DFT results

Calculations on glide on (111) with slip vector 1/6[11-2] in beryllium telluride in #216 (glide-set slip next to an existing ISF, twinning path) with LDA on r²SCAN geometries (remark: not checked against measurements) yield a γ_usf above the defect-free crystal, relaxed only along the plane normal of 969 mJ/m² and a GSFE at full slip relative to the perfect crystal, out-of-plane relaxation only of 11.2 mJ/m². Calculations on glide on (0001) with slip vector 1/3[11-20] in titanium diboride in #191 (slip between atomic layers separated by 1.61 Å) with r2SCAN (remark: not checked against measurements) yield a γus (normal and lateral relaxation) of 3260 mJ/m² and a position of the unstable stacking fault as a fraction of the slip vector (normal and lateral relaxation) of 0.4. Calculations on glide on (110) with slip vector 1/2[1-10] in carbon in #227 with LDA on r²SCAN geometries (remark: not checked against measurements) yield an unstable SFE with out-of-plane relaxation only of 14139 mJ/m². Calculations on slip along [010] on the (101) plane of titanium monosilicide in #62 (glide-plane interlayer distance 1.02 Å, b the shortest and a the longest cell axis) with RPBE on r²SCAN geometries (remark: not checked against measurements) yield a γus (normal and lateral relaxation) of 1829 mJ/m².